At the r2SCAN+rVV10 level, Cu8Ni2IrCo (space group #139) shows an E_form of 0.06 eV atom⁻¹.
At the PBEsol level, VTaN2 (space group #174) shows an E_form of -1.26 eV atom⁻¹.